gas-phase dissociative ionization e⁻ + Ti(OMe)4(NHMe2) → Ti(OMe)4 + HNMe2⁺ + 2 e⁻; ωB97M-V//ωB97X-D3(BJ) (remark: not checked against measurements); thermochemical threshold energy at 0 K: 8.81 eV
the gas-phase dissociative ionization e⁻ + RhCl(CO)3 → Rh(CO)3 + Cl⁺ + 2 e⁻; CCSD(T)//ωB97X-D3(BJ) (remark: not checked against measurements); thermochemical threshold energy at 0 K: 16.61 eV
gas-phase ion-pair formation e⁻ + ScCl2(OSiMe3) → ScCl2⁺ + OSiMe3⁻ + e⁻; B2GP-PLYP-D3(BJ)//ωB97X-D3(BJ) (remark: not checked against measurements); thermochemical threshold energy at 0 K: 10.16 eV
gas-phase ion-pair formation e⁻ + RhCp(vtms)(CO) → Rh(vtms)(CO)⁺ (rearranged) + Cp⁻ + e⁻, vtms: vinyltrimethylsilane; r²SCAN-D4//ωB97X-D3(BJ) (remark: not checked against measurements); thermochemical threshold energy at 0 K: 8.19 eV
gas-phase dissociative electron attachment e⁻ + SiCl2(OSiMe3) → SiCl(OSiMe3)⁻ + Cl; CCSD(T)//ωB97X-D3(BJ) (remark: not checked against measurements); thermochemical threshold energy at 0 K: 2.20 eV
gas-phase dissociative electron attachment e⁻ + Ti(SiMe3)(OMe)3 → Ti(SiMe3)(OMe)2 + OCH3⁻; B2GP-PLYP-D3(BJ)//ωB97X-D3(BJ) (remark: not checked against measurements); thermochemical threshold energy at 0 K: 3.17 eV
gas-phase electron-impact dissociative ionization of Mo(CO)₅·THF to neutral Mo(CO)₅ + THF⁺, with 2 electrons outgoing, thf: tetrahydrofuran; PBE0-D3(BJ)//ωB97X-D3(BJ) (remark: not checked against measurements); thermochemical threshold energy at 0 K: 10.13 eV
gas-phase ion-pair formation e⁻ + SbMe2(NEt2) → SbMe2⁻ + NEt2⁺ (rearranged) + e⁻; PBE0-D3(BJ)//ωB97X-D3(BJ) (remark: not checked against measurements); thermochemical threshold energy at 0 K: 6.46 eV
gas-phase dissociative electron attachment e⁻ + InMe2(OAc) → InMe2 + OAc⁻; CCSD(T)//ωB97X-D3(BJ) (remark: not checked against measurements); thermochemical threshold energy at 0 K: 1.46 eV
the gas-phase dissociative electron attachment e⁻ + MgH(NEt2) → MgH + NEt2⁻; ωB97M-V//ωB97X-D3(BJ) (remark: not checked against measurements); thermochemical threshold energy at 0 K: 2.43 eV
the gas-phase dissociative ionization e⁻ + Ti(CH2Ph)Cl3 → TiCl3 + CH2Ph⁺ + 2 e⁻; B2GP-PLYP-D3(BJ)//ωB97X-D3(BJ) (remark: not checked against measurements); thermochemical threshold energy at 0 K: 9.20 eV
dissociative attachment of an electron to the isolated 1:1 tetrahydrofuran adduct of BF₃ to give the BF₃⁻ anion and free THF, thf: tetrahydrofuran; CCSD(T)//ωB97X-D3(BJ) (remark: not checked against measurements); thermochemical threshold energy at 0 K: 1.38 eV
gas-phase dissociative ionization e⁻ + SbMe2(NiPr2) → SbMe(NiPr2)⁺ + CH3 + 2 e⁻; ωB97M-V//ωB97X-D3(BJ) (remark: not checked against measurements); thermochemical threshold energy at 0 K: 8.68 eV
the gas-phase dissociative electron attachment e⁻ + V(SMe)4 → V(SMe)3⁻ (rearranged) + SMe; PBE0-D3(BJ)//ωB97X-D3(BJ) (remark: not checked against measurements); thermochemical threshold energy at 0 K: 0.73 eV
the gas-phase dissociative ionization e⁻ + AsCl2(OiPr) → AsCl2 + OiPr⁺ (rearranged) + 2 e⁻; PBE0-D3(BJ)//ωB97X-D3(BJ) (remark: not checked against measurements); thermochemical threshold energy at 0 K: 8.75 eV
gas-phase ion-pair formation e⁻ + SnH(NMe2)2 → SnH(NMe2)⁻ + NMe2⁺ (rearranged) + e⁻; ωB97M-V//ωB97X-D3(BJ) (remark: not checked against measurements); thermochemical threshold energy at 0 K: 6.12 eV
the gas-phase dissociative ionization e⁻ + SbCl2(NiPr2) → SbCl2⁺ + NiPr2 + 2 e⁻; PBE0-D3(BJ)//ωB97X-D3(BJ) (remark: not checked against measurements); thermochemical threshold energy at 0 K: 10.64 eV
gas-phase dissociative ionization e⁻ + SbCl2(OiPr) → SbCl2 + OiPr⁺ (rearranged) + 2 e⁻; ωB97M-V//ωB97X-D3(BJ) (remark: not checked against measurements); thermochemical threshold energy at 0 K: 8.73 eV
gas-phase ion-pair formation e⁻ + Pd(OH)(Me-amd) → Pd(OH)⁻ + Me-amd⁺ (rearranged) + e⁻, Me-amd: N,N'-dimethylacetamidinato; ωB97M-V//ωB97X-D3(BJ) (remark: not checked against measurements); thermochemical threshold energy at 0 K: 9.56 eV
the gas-phase dissociative electron attachment e⁻ + TaO(OH)(OtBu)2 → Ta(OH)(OtBu)2 + O⁻; B2GP-PLYP-D3(BJ)//ωB97X-D3(BJ) (remark: not checked against measurements); thermochemical threshold energy at 0 K: 6.70 eV
gas-phase dissociative ionization e⁻ + PH(NEt2)2 → PH(NEt2)⁺ + NEt2 + 2 e⁻; ωB97M-V//ωB97X-D3(BJ) (remark: not checked against measurements); thermochemical threshold energy at 0 K: 9.26 eV
the gas-phase ion-pair formation e⁻ + BMe2(NiPr2) → BMe2⁻ + NiPr2⁺ (rearranged) + e⁻; r²SCAN-D4//ωB97X-D3(BJ) (remark: not checked against measurements); thermochemical threshold energy at 0 K: 9.57 eV
gas-phase dissociative ionization e⁻ + MoO(NMe2)2 → MoO(NMe2) + NMe2⁺ (rearranged) + 2 e⁻; r²SCAN-D4//ωB97X-D3(BJ) (remark: not checked against measurements); thermochemical threshold energy at 0 K: 9.03 eV
the gas-phase dissociative ionization e⁻ + Co(CO)(NO)(PMe3) → Co(CO)(PMe3)⁺ + NO + 2 e⁻; B2GP-PLYP-D3(BJ)//ωB97X-D3(BJ) (remark: not checked against measurements); thermochemical threshold energy at 0 K: 7.20 eV